DFT results

* BaZnGeSi2 (I-4m2): rev-vdW-DF2 volume 22.0 Å³ per atom
* AlBPSb (R3m): LAK hole mass (harmonic mean over directions) 0.245 m_e